crystal	symmetry	case	theory	remark	result
AgAsS	#62	Pd in an interstitial position	r2SCAN, against HSE06's band edges	-	donor ionization energy ΔE$_D$ from the conduction band edge 0.60 eV; ionization energy of the deepest defect level, measured from the nearer band edge 0.00 eV
CaScTiP$_3$O$_{12}$ (01-15)	#161	-	r2SCAN+U	perhaps lowered by a distortion	γ$_{surf}$ 1.02 J m⁻²